formula & space group & system & theory & lattice parameter a [Å] & b [Å] & c [Å] & ⟨d⟩ from the doped site to its 4 NNs [Å] & relative variation of the volume per atom [%] \\
\hline
Ag$_{2}$MgGeS$_{4}$ & Pmn2$_{1}$ & Pb on the Ag site, x_Pb = 6.25% & DFT-r2SCAN & 7.690 & 7.135 & 6.616 & 2.825 & 1.457 \\